[HSE06 ΔSCF on r²SCAN+rVV10 geometries] α-cristobalite SiO2(101) slab with single (Q3) silanols at a coverage of 4.9 nm⁻², C atom (in C6H20HfLaN3O2; bonded to 3 H and N; one of 5 alike) of the adsorbed product of the step La-O-H* + Hf(NMe2)4 → La-O-Hf(NMe2)3* + HNMe2 (earlier: LaCp3 binds at O-H and loses Cp as CpH, then H2O replaces the grafted group's Cp with OH, releasing CpH (twice)), coverage 0.61 × 10¹⁴ cm⁻² (remark: its lab check passed, but had no case like this; the product may have lower forms): C 1s BE (vs. E_vac of the adsorbate-free surface, one-point calibration to experiment) = 291.15 eV
[r²SCAN ΔSCF on r²SCAN+rVV10 geometries] bare C54-TiSi2(001), C atom (bonded to 3 C, and to Ti of the surface) of intact adsorbed Pt(MeCp)Me3, coverage 0.64 per nm² (remark: its lab check passed, but had no case like this; the thin slab distorts; the surface is metastable, as it has a lower form; partly dissociated, with a bond stretched by over 18%; at best metastable, as a reacted form is lower): Fermi-referenced C 1s XPS binding energy calibrated to a single measured peak = 284.33 eV